First-principles data

La3RhO6 [P21/c] by HSE06 hybrid DFT => theoretical smallest direct band-gap energy Eg,dir 3.51 eV, theoretical band gap with SOC 3.41 eV, mass density 7.27 g/cm^3, E_hull (compound itself excluded from the hull) 93 meV per atom
CaNiF6 [R-3, rhombohedral] by r2SCAN+U+rVV10 => theoretical smallest direct band-gap energy Eg,dir 2.73 eV
BiScO4 [P2/c, monoclinic], nonmagnetic calculation by HSE06 hybrid DFT => theoretical smallest direct band-gap energy Eg,dir 2.82 eV, mass density 7.04 g/cm^3
CuHg2GaS4 [I-42m] by HSE06 hybrid DFT => theoretical smallest direct band-gap energy Eg,dir 1.06 eV